Formula	System	Theory	Remark	Mass-weighted lattice relaxation ΔQ between the +3 and +2 charge states [amu^½ Å]	Largest single-atom relaxation between charge states +3 and +2 [Å]
alpha-aluminium oxide	C incorporated on the Al sublattice (C_Al), net spin 2 μB at charge +3 and 1 μB at charge +2	r2SCAN meta-GGA	one charge would lose its carrier to a band	1.21	0.10